First-principles data

* lone F ad-atom directly on InAs(110), with no layer in between: r2SCAN+rVV10 d_min(adatom–In) at the lowest-energy adsorption site 1.98 Å, adatom height at the lowest-energy site, relative to the outermost atom of the clean surface 1.10 Å, Bader charge at the lowest-energy site -0.76 e, unsigned Hirshfeld spin moment of the adatom in its ground-state adsorption site 0.00 Bohr magnetons